First-principles data

Ag6AuIn in P-6m2 by r2SCAN meta-GGA → K0 104 GPa